DFT results

Within OFR2, Sr2PdPtGe6 (Amm2) (remark: doubtful: it includes the strain energy of another functional's geometry) is found to have an alloy formation enthalpy from the I4mm parent compounds SrPdGe3 and SrPtGe3 of 1.222 meV/atom.